Task: estimate the result of a collision-limit estimate on r2SCAN-D4//PBE0-D3(BJ) for the gas-phase reaction [InMe2(OAc)]2 → 2 InMe2(OAc) (remark: not checked against measurements).
Answer: log10 of an upper bound on the high-pressure rate constant in s⁻¹ at 200 °C 10.1, log10 of an upper bound on the high-pressure rate constant in s⁻¹ at 300 °C 11.8 and log10 of an upper bound on the high-pressure rate constant in s⁻¹ at 400 °C 12.9

Task: estimate the result of a collision-limit estimate on ωB97M-V//PBE0-D3(BJ) for the gas-phase reaction HfI(OMe)3 → Hf(OMe)3 + I (remark: not checked against measurements).
Answer: log10 of an upper bound on the high-pressure rate constant in s⁻¹ at 200 °C -22.8, log10 of an upper bound on the high-pressure rate constant in s⁻¹ at 300 °C -15.7 and log10 of an upper bound on the high-pressure rate constant in s⁻¹ at 400 °C -10.7